Q: What does optB86b-vdW give for RuPtPdNi (Pmmm)?
A: The heat of formation is 0.1 eV per atom.

Q: What does r²SCAN+D3(BJ) give for Tl4Ga4S3Se5 (P3m1, No. 156) (remark: doubtful: it includes the strain energy of another functional's geometry)?
A: The heat of formation is -0.4 eV per atom.

Task: estimate the DFT-PBE result for Sr2MgWO6 (P4/mbm, No. 127) (remark: doubtful).
Answer: heat of formation -2.6 eV per atom

Q: What does DFT-PBEsol give for MgZnO2 (P-3m1, No. 164)?
A: The heat of formation is -2.1 eV per atom.

Task: estimate the DFT (r2SCAN) result for Ag4InBi (P-6m2, No. 187).
Answer: heat of formation 0.1 eV per atom

Q: What does PBE+D3(BJ) give for InSb3Se6 (R3m, No. 160)?
A: The heat of formation is -0.3 eV per atom.

Q: What does r²SCAN+D3(BJ) give for AlB5Sb6 (Amm2, No. 38) (remark: doubtful: it includes the strain energy of another functional's geometry)?
A: The heat of formation is 0.9 eV per atom.

Q: What does DFT-PBEsol give for In2Ga3NAs4 (R3m, No. 160)?
A: The heat of formation is -0.1 eV per atom.

Q: What does DFT (r2SCAN) give for La2LuScO6 (Pm, No. 6) (remark: doubtful: it includes the strain energy of another functional's geometry)?
A: The heat of formation is -3.7 eV per atom.

Q: What does PBE+D3(BJ) give for Cs2Zn3N2Se (P6/mmm, No. 191) (remark: doubtful: it includes the strain energy of another functional's geometry)?
A: The heat of formation is -0.1 eV per atom.

Q: What does DFT-PBE give for CsLiTa2O6 (Fm-3m, No. 225) (remark: doubtful: it includes the strain energy of another functional's geometry)?
A: The heat of formation is -2.4 eV per atom.

Task: estimate the rSCAN result for SnMgS2 (P4mm, No. 99) (remark: doubtful: it includes the strain energy of another functional's geometry).
Answer: heat of formation -0.8 eV per atom

Task: estimate the DFT-PBE result for CrAl4B10 (P6/mmm, No. 191).
Answer: heat of formation -0.1 eV per atom

Q: What does DFT-PBE give for YScInN3 (P3m1, No. 156)?
A: The heat of formation is -1.1 eV per atom.

Q: What does DFT-PBEsol give for HfNb3O8 (Cmmm, No. 65)?
A: The heat of formation is -2.8 eV per atom.

Task: estimate the RPBE result for KLiTi4O8 (F-43m, No. 216) (remark: doubtful: it includes the strain energy of another functional's geometry).
Answer: heat of formation -2.6 eV per atom